First-principles data

InAl3P3As [No. 25], neutral phosphorus-on-arsenic antisite, supercell size: 64 atoms, reference: pure elements / HSE06 (remark: doubtful: it includes the strain energy of another functional's geometry) / defect formation energy: -0.20 eV
YMn2B2 [No. 139], neutral manganese vacancy defect, 25-atom supercell / HSEsol / density of states within about 0.4 eV of the Fermi level: 0.297 states/eV per atom / spin polarisation near the Fermi level: 3.70 % / net spin moment of the cell: 20.14 μB / largest spin moment on one atom: 3.014 μB
IrGe4 [No. 152], yttrium incorporated on the iridium sublattice, substitution level 1/6 / r²SCAN / substitution energy: 1.77 eV
VCrMnGe [No. 216] / GGA-PBEsol (remark: doubtful; without LO-TO splitting) / top optical phonon: 287 cm-1
YPt3Ga4 [No. 123] / GGA-PBEsol / density of states within about 0.4 eV of the Fermi level: 0.456 states/eV per atom
Ca4Cu [No. 221], gold incorporated on the copper sublattice, substitution level 1/8 / r²SCAN+SOC / substitution energy: -1.77 eV
Fe2Co2Ni3Au5 [No. 8] / HSE06 / density of states within about 0.4 eV of the Fermi level: 0.299 states/eV per atom / spin polarisation near the Fermi level: -25.97 % / largest spin moment on one atom: 3.389 μB
MgZn2S2Se [No. 44], aluminum incorporated on the magnesium sublattice, substitution level 1/9 / GGA-PBEsol / calculated widest gap near the Fermi level: 1.909 eV / calculated gap between filled and empty levels: 0.000 eV
ZrPdSi [No. 62], hafnium incorporated on the zirconium sublattice, substitution level 1/8 / PBE0 / calculated gap between filled and empty levels: 0.000 eV
Ga2SnTe [I-42d], S substituting for Te, 1 in 10 / GGA-PBEsol / calculated gap between filled and empty levels: 0.000 eV
BaSnS3(001) [No. 62], thickness t = 7.3 Å / GGA-PBEsol / calculated band gap: 1.00 eV
indium nitride [No. 216], nickel incorporated on the indium sublattice, doped with 6.25% nickel / HISS / calculated widest gap near the Fermi level: 1.413 eV / calculated gap between filled and empty levels: 1.413 eV / net spin moment of the cell: 3 μB / largest spin moment on one atom: 1.966 μB; vs experiment: undoped InN (zincblende, F-43m): band gap = 0.61 eV (direct)
BiAs3Se6(100) [No. 11], thickness t = 21.9 Å / GGA-PBEsol / ionization energy: 5.21 eV
In2Ga2AlP4Sb [No. 6] / MACE-MPA-0+D3(BJ) (machine-learned potential) / longitudinal speed of sound in a polycrystal: 5.042 km/s / transverse speed of sound in a polycrystal: 2.580 km/s / elastic Debye temperature: 298.9 K
LaPtCu4 [No. 216], neutral platinum vacancy defect, 24-atom supercell / HISS / density of states within about 0.4 eV of the Fermi level: 0.378 states/eV per atom
AuCuInSn3 [P3m1], Ga substituting for Sn (site 4 of 6), 1 in 18 / LDA / density of states within about 0.4 eV of the Fermi level: 0.387 states/eV per atom
MgLa2Y(100) [No. 119], thickness t = 4.9 Å / vdW-DF-cx (remark: doubtful: it includes the strain energy of another functional's geometry) / surface energy: 1.04 J/m2
ScZr6N8 [Fm-3m], neutral N vacancy (6-fold site), 30-atom cell / r²SCAN+D3(BJ)-ATM / density of states within about 0.4 eV of the Fermi level: 0.175 states/eV per atom
MgIn2As2, (10-10)-oriented slab, about 10 Å thick, orientation given in the ordered crystal's axes, with gallium in place of the outermost indium / HSE03 / calculated band gap: 0.00 eV
ZrMoGe(001) [No. 62], thickness t = 12.4 Å / HSE06 (remark: doubtful: it includes the strain energy of another functional's geometry) / surface energy: 2.43 J/m2
Sr3Au2Sn2 [No. 12] / rev-vdW-DF2 / density of states within about 0.4 eV of the Fermi level: 0.504 states/eV per atom
Mo4SSe5Te2 [No. 156], neutral molybdenum vacancy defect (site 3 of 4), supercell size: 36 atoms, reference: pure elements / r²SCAN+D3(BJ) / defect formation energy: 5.65 eV
SrNi4In2 [I4/mcm], Pb substituting for In, 1 in 8 / PET-OMat-S (machine-learned potential) / substitution energy: 0.51 eV
YRh2Bi2 [Pmmn], neutral Bi interstitial, 30-atom cell / HSEsol / density of states within about 0.4 eV of the Fermi level: 0.407 states/eV per atom
H2HgNCl [No. 51], freestanding sheet, layer count 2 / sX-LDA / calculated smallest direct gap: 2.103 eV
FePtPdNi5 [No. 123], neutral platinum vacancy defect, 32-atom supercell / r²SCAN / density of states within about 0.4 eV of the Fermi level: 0.871 states/eV per atom / spin polarisation near the Fermi level: -62.04 % / net spin moment of the cell: 29.4 μB / largest spin moment on one atom: 3.233 μB
SnSi6C(010) [No. 8], thickness t = 9.1 Å / TM / calculated band gap: 0.00 eV
Y4GeSnSe2 [No. 119], neutral selenium-on-germanium antisite, supercell size: 32 atoms, reference: pure elements / BLYP (remark: doubtful: it includes the strain energy of another functional's geometry) / defect formation energy: -2.10 eV
BaPtAl6 [P4/mmm], neutral Al vacancy (5-fold site), 32-atom cell, from the pure elements / LDA (remark: doubtful: it includes the strain energy of another functional's geometry) / defect formation energy: 1.51 eV
Y8SiSe3S4 [No. 166], neutral sulfur vacancy defect (site 1 of 2), supercell size: 32 atoms, reference: pure elements / r²SCAN / defect formation energy: 4.60 eV
K2SnBr4(001) [No. 12], thickness t = 15.7 Å / GGA-PBEsol / electron affinity: 2.78 eV
Mg3IrCu [Cmcm], (001) surface, 8.9 Å film / GGA-PBEsol / surface energy: 1.18 J/m2